DFT results

* unsupported (100) nanosheet comprising 6 cationic layers of orthorhombic Pca21-ZrO2, c-axis polarization, (1×2) surface cell, unpassivated, 1 Ce on Zr sites in a 51 Å² cell, dopants in the second cation layer: r²SCAN+rVV10 (remark: not checked against measurements) mean effective coordination number of Ce 6.7, mean bond length of Ce 2.268 Å, mean Bader charge of Ce 2.40 e, mean change in the bond vectors far from the dopants 0.02 Å